crystal, space group, system, method, minimum Ga–N distance at maximum stress among atoms that are neighbors in the unstrained crystal [Å], largest separation of initially neighbouring gallium and nitrogen atoms at the highest stress reached [Å], minimum Fe–N distance at maximum stress among atoms that are neighbors in the unstrained crystal [Å], largest separation of initially neighbouring iron and nitrogen atoms at the highest stress reached [Å]
GaN, "P6_3mc, hexagonal", "ordered Fe-for-Ga substitution (1 per 8 Ga sites), wurtzite, charge-neutral Ga7FeN8 supercell, space group P3m1, uniaxial tension along [0001], other stress components relaxed", DFT (r2SCAN), 1.95, 2.26, 1.98, 2.19